Calculated properties

compound  symmetry  case  method  WF [eV]
CaMgIn  Pnma  (001) surface, 13.1 Å film  r2SCAN+SOC  3.17
ScRuPtSn(100) surface  I-4m2, No. 119  10.7 Å thick  optB88-vdW  4.20